Computed values

formula & symmetry & case & theory & remark & result \\
\hline
aqueous speciation reaction [Hf(OH)₄(H₂O)₂] + CH₂O₂ = [Hf(CHO₂)(OH)₃(H₂O)₂] + H₂O & - & ligand, in any protonation state: formate & PBE0-D3(BJ)/SMD//B3LYP-D4 with no outer waters & not checked against measurements, and ωB97M-V/SMD's mean absolute error on binding constants is 8.1 log units & base-10 logarithm of the equilibrium constant at 25 °C 6.8 \\
GaMe3 adsorbed on Si0.5Ge0.5(100), with OH on each dimer's Si and H on its Ge, on alternate sides of the row & - & coverage 0.82 per nm², intact & r2SCAN+rVV10 & one random arrangement of the alloy & adsorbate net charge from Bader analysis -0.02 e; ΔE_vac on adsorption 0.35 eV \\
dissociative electron attachment to gas-phase WF₄Cl₂ yielding WF₄Cl⁻ + Cl & - & - & ωB97M-V//ωB97X-D3(BJ) & not checked against measurements; far from the other functionals & thermochemical reaction threshold ΔE(0 K) 0.07 eV \\
CuInP2S6-type monolayer of CuInP2Se6 & - & uniform polarization reversal at fixed lattice, starting with the dipole pointing up, s is the path length over all atoms & r2SCAN+rVV10 & not checked against measurements & height of the mobile cation above the layer's middle at s = 0.28 Å 1.04 Å; height of the mobile cation above the layer's middle at s = 0.55 Å 0.78 Å; height of the mobile cation above the layer's middle at s = 0.83 Å 0.52 Å; height of the mobile cation above the layer's middle at s = 1.09 Å 0.27 Å; height of the mobile cation above the layer's middle at s = 1.38 Å 0.00 Å \\
amorphous Al₂O₃ with 7.2×10¹⁴ OH/cm² & - & bis(ethylcyclopentadienyl)ruthenium adsorbed on a full inhibitor layer of butylphosphonic acid (bound by BuPO3H2 + OH* → PC4H10O3* + H2O; 5.4 per nm²), at a gas pressure of 10 Pa, in a 1.11 nm² simulation cell & transition-state theory on ωB97M-V//r2SCAN+rVV10 & not checked against measurements; one patch of a glass that a learned potential made; the reference layer relaxed to a lower form; the slab has a lower form; with estimated vibrations & log10 of the equilibrium fractional coverage by the intact molecule at 250 °C, ignoring reactions -7.0 \\
Si₂N₂O & Cmc2₁, no. 36 & tin incorporated on the silicon sublattice (SnSi), charge -1, spin 1/2, about C1 symmetry, nucleus: Si with 1 O at 1.64 Å and 3 N at 1.66 to 1.72 Å, 3.09 Å from the atom with the most spin & DD-PBE0 on HSE06 geometries & this charge is never the stable one & net unpaired spin inside the atomic Voronoi polyhedron 0.005 electrons \\
an isolated pair of neutral Rh and Tl atoms & - & lowest electronic state found, relative to the separate atoms & scalar-relativistic r2SCAN & not checked against measurements & pair interaction energy at an interatomic distance of 0.9 Å 469.1 eV; pair interaction energy at an interatomic distance of 1 Å 297.2 eV \\
amorphous InGaZnO₄ with 6.9×10¹⁴ OH/cm² & - & reaction [C4H9S]* + MoO2Cl2 → Cl* + [C4H9S]MoO2Cl at a full inhibitor layer of butanethiol (bound by BuSH + OH* → C4H9S* + H2O; 5.2 per nm²), less one molecule per cell,, 1.16 nm² periodic slab model & rev-vdW-DF2//r2SCAN+rVV10 & not checked against measurements; one patch of a glass that a learned potential made; the separated products may be too high; the slab has a lower form & overall reaction energy, separated reactants to separated products 0.17 eV \\
the reaction CH3NH* → CH2NH* + H* on Ru(10-11) & - & - & harmonic transition-state theory on rev-vdW-DF2 & this method missed its lab check on barriers & log10(k1/s⁻¹), forward step, T = 200 °C 8.5; log10(k1/s⁻¹), forward step, T = 300 °C 9.2; log10(k1/s⁻¹), forward step, T = 400 °C 9.8; lg(k_rev/s⁻¹) at 300 °C, site-normalised, unit coverages 3.6 \\
Y_Zr + V_O complex at the (010)-plane 180° domain wall in Pca2₁ orthorhombic ZrO₂ & - & defect complex of charge +1 at (0, 0, 0) and (0.25, -0.25, -0.25) in the paraelectric parent cell, 3-coordinated O site, one per 54 Å² of wall, tetragonal pattern unreversed, polar layers unshifted, oxygen staying within its cation tetrahedron as the wall advances & r2SCAN+rVV10 & not checked against measurements & barrier to domain-wall motion in the defect-free reference, same wall area 0.096 eV \\
Σ43 (335)[1-10] symmetric tilt grain boundary in CsCl-type RhAl & - & - & r²SCAN & - & r_max of interstitial sites (site centre to nearest nucleus) 2.21 Å \\
an adlayer of atomic Br on Si-terminated Mo3Si(110) & - & 1.35 nm² cell & RPBE//rev-vdW-DF2 & not checked against measurements & average formation energy per adsorbed species at 0.7 per square nanometre, relative to Br₂ in the gas phase -1.32 eV; average formation energy per adsorbed species at 3.0 per square nanometre, relative to Br₂ in the gas phase -1.34 eV; average formation energy per adsorbed species at 4.4 per square nanometre, relative to Br₂ in the gas phase -1.31 eV; average formation energy per adsorbed species at 5.9 per square nanometre, relative to Br₂ in the gas phase -1.31 eV; average formation energy per adsorbed species at 7.4 per square nanometre, relative to Br₂ in the gas phase -1.17 eV; average formation energy per adsorbed species at 8.9 per square nanometre, relative to Br₂ in the gas phase -0.96 eV \\
product complex for the gas-phase ligand-exchange reaction TiI₄ + Zn(C₂H₅)₂ → Ti(C₂H₅)I₃ + Zn(C₂H₅)I & - & singlet state & r2SCAN-D4//ωB97X-D3(BJ) & not checked against measurements & relative enthalpy at 298 K (vs. separated reactants) -52.8 kJ/mol \\
TiN(111), with a full layer of NH in the places of the next N & - & band of the N-H stretch of NH bonded to three Ti (12 modes per cell), slab model with a cell area of 0.9 nm² & rev-vdW-DF2 & an idealized termination & mean length of the bonds involved in the stretch 1.025 Å \\
Mo(CH₂CHCH₂)(CO)* → Mo(CH₂CHCH₂)* + CO* on Mo(111) & - & - & r2SCAN+rVV10//rev-vdW-DF2 & this method puts whole depositions too far uphill & surface reaction energy ΔE, each adsorbate in its own cell -0.11 eV \\
c-In₂O₃ & - & sulfur incorporated on the oxygen sublattice (SO), charge +3, spin 1/2, about C1 symmetry, nucleus: In with 4 O at 2.04 to 2.11 Å and 1 S at 2.51 Å, 2.51 Å from the atom with the most spin & HSE & this charge is never the stable one & indium-115 quadrupole coupling constant eQV_zz/h 499 MHz; asymmetry parameter η 0.24; net unpaired spin inside the atomic Voronoi polyhedron 0.021 electrons; atomic s spin population ρs (PAW sphere) -0.004 electrons; Np↑ − Np↓ in the atom's PAW sphere 0.004 electrons; d-orbital spin population in the atom's PAW sphere 0.011 electrons \\
gas-phase reaction HfCp2Cl2 + cyclo[OSiH2OSiH2OSiH2] → Hf(OSiH2OSiH2OSiH2Cl)Cp2Cl & - & second reactant: a molecular model of a siloxane ring of three Si; surface modeled: silica & r2SCAN-D4//ωB97X-D3(BJ) & not checked against measurements & heat of reaction ΔH at 298 K -8.5 kJ/mol \\
La₂Cu₂In & P4/mbm, no. 127 & DFT-r2SCAN optimised crystal structure & LAK + Boltzmann transport with a constant relaxation time & the same calculation in r2SCAN missed its lab check on Hall coefficients for a constant mean free path; the mean Hall coefficient's sign depends on the scattering that is assumed & initial slope dρ_H/dB of the ordinary Hall resistivity for B ∥ a at 295 K (negative if electron-like) -1.45 ×10⁻¹⁰ m³/C; normal Hall coefficient at 295 K in a weak magnetic field parallel to c (negative for n-type conduction) -0.791 ×10⁻¹⁰ m³/C; direction-averaged initial slope dρ_H/dB of the ordinary Hall resistivity at 295 K (negative if electron-like) -1.23 ×10⁻¹⁰ m³/C \\
the gas-phase dissociative ionization e⁻ + SiH2(PH3) → SiH(PH3)⁺ + H + 2 e⁻ & - & - & B2GP-PLYP-D3(BJ)//ωB97X-D3(BJ) & not checked against measurements & thermochemical reaction threshold ΔE(0 K) 9.95 eV \\
elementary step C₂H₄* → 2CH₂* on NiAl(110) (Al/Ni-terminated) & - & - & harmonic transition-state theory on rev-vdW-DF2 & this method missed its lab check on barriers & log10(k1/s⁻¹), forward step, T = 200 °C -0.4; log10(k1/s⁻¹), forward step, T = 300 °C 1.8; log10(k1/s⁻¹), forward step, T = 400 °C 3.4; lg(k_rev/s⁻¹) at 300 °C, site-normalised, unit coverages 10.1; log10 of the probability of reaction per surface impingement from the gas at 300 °C -10.3 \\
excess Au atom in non-crystalline Cu₅₀Ta₅₀ & - & relaxed from the largest voids, site-averaged & r²SCAN & not checked against measurements; a learned potential made the glass & incorporation energy with respect to bulk Au 0.26 eV; solution energy at the easiest hop's saddle against bulk Au 1.64 eV \\
TiO₂ (rutile) & - & (100) film strained 50% of the way to the lattice of RhO2, space group Pnnm, the ideal rutile cell's axes, single domain at 0 K and fixed strain & DFT-LDA & the same calculation in r2SCAN+rVV10 missed its lab check; functionals disagree on whether it's polar; undoped rutile TiO2 comes out much too soft & ⟨εs⟩ 2910; static εr perpendicular to the film surface 353; εa(0) 353; static dielectric tensor component εbb 293; εc(0) 8070 \\
NH₂/NH-terminated amorphous Si₃N₄ (4.3 NH₂/nm², 4.3 NH/nm²) & - & (cyclopentadienyl)tris(dimethylamido)hafnium adsorbed on a full inhibitor layer of CF3COOH (bound by CF3COOH + NH2* → C2O2F3* + NH3; 3.4 per nm²), at a gas pressure of 10 Pa, in a 1.16 nm² simulation cell & transition-state theory on ωB97M-V//r2SCAN+rVV10 & not checked against measurements; one patch of a glass that a learned potential made; the slab has a lower form; with estimated vibrations & log10 of the equilibrium fractional coverage by the intact molecule at 250 °C, ignoring reactions -7.5 \\
methylated a-SiO₂ representing SiOCH, with surface densities of 2.8 nm⁻² for Si-CH₃ and 1.4 nm⁻² for OH & - & reaction CF3C2H4SH → C3H4F3S* + H* (by S-H scission, opening one of the surface's Si-O bonds), at a gas pressure of 10 Pa, in a 1.45 nm² simulation cell & transition-state theory on optB88-vdW//r2SCAN+rVV10 & r2SCAN+rVV10 missed its lab check on sticking probabilities; one patch of a glass that a learned potential made; the slab may have a lower form; with estimated vibrations & log10 k_fwd (k_fwd in s⁻¹, adsorbed reactant) at 250 °C -2.0 \\
amorphous In-Ga-Zn oxide (In:Ga:Zn = 2:2:1) & - & Zn atom (bonded to 4 O; 3.26 Å from the defect) at interstitial H (charge -1; as H on metal; nearest metals Zn at 1.6 Å, In at 1.9 Å, In at 3.0 Å, Zn at 3.3 Å and Zn at 3.3 Å) & r²SCAN & such values missed their lab check; a learned potential made the glass; usually not the lowest form at this charge; includes a lasting rearrangement of the glass & C_Q (e²qQ/h) of ⁶⁷Zn -26.9 MHz; electric field gradient asymmetry parameter 0.43 \\
YPt₂ & Fd-3m, no. 227 & DFT-r2SCAN optimised crystal structure & r²SCAN & - & Fermi velocity averaged over the Fermi surface 5.04 ×10⁵ m/s \\
gaseous [Y(OH)3]2 & - & - & PBE0-D3(BJ) & - & molecular dipole moment 0.01 D; HOMO level -7.98 eV; theoretical HOMO–LUMO gap 7.04 eV; zero-point energy (ZPE) 199.7 kJ/mol; standard molar entropy at 298 K 520 J/(mol K); harmonic ν̃ of the most intense IR band 610 cm-1 \\
zinc-blende InP & F-43m, no. 216 & tin incorporated on the indium sublattice (SnIn), defect charge of +1 & r²SCAN & - & shortest Sn–P distance around Sn (×4) 2.54 Å; Sn–P bond-stretching stiffness for each of the 4 P atoms closest to Sn 5.9 eV/Å² \\
gaseous AsBr3 & - & name: arsenic tribromide & ωB97X-D3(BJ) & - & Hirshfeld charge on As 0.30 e; Hirshfeld partial charge on each bromine atom -0.10 e \\
a free-standing (210) film of 5 cation layers cut from antipolar orthorhombic (Pbca) Hf0.5Zr0.5O2 & - & indexed on a 10.0 × 5.2 × 5.1 Å cell, Hf and Zr in alternate planes, bare & r2SCAN+rVV10 & not checked against measurements & absolute in-plane polar displacement of the cations with respect to the anions at mid-film 0.023 Å; magnitude of the cation off-centring relative to the anions, perpendicular to the surface, at the centre of the film 0.002 Å \\
HfO₂ (polar orthorhombic Pca2₁) doped with Sc on 12.5% of the cation sublattice and charge-balanced by vacancies on 3.12% of O sites & - & biaxially strained (+2%) (111) film, one Hf₂₈Sc₄O₆₂ special quasi-random supercell, monodomain state, direction 1 the long axis and direction 3 the polar axis, with P measured from fluorite & r2SCAN+rVV10 & not checked against measurements & clamped-film piezoelectric coefficient d33,f along the film normal 0.47 pm/V \\
wurtzite ZnO & - & complex formed by fluorine incorporated on the oxygen sublattice and a zinc vacancy defect (FO–VZn), charge 0, spin 1/2, about C1 symmetry, nucleus: Zn with 4 O at 1.94 to 2.00 Å, 2.0 Å from the atom with the most spin, the lower in isotropic coupling's size of 2 such & r2SCAN on HSE06 geometries & the isotropic part lacks core polarization & isotropic part of the zinc-67 hyperfine coupling -17.7 MHz; ⁶⁷Zn anisotropic hyperfine constant b (A∥ = a + 2b) -1.82 MHz \\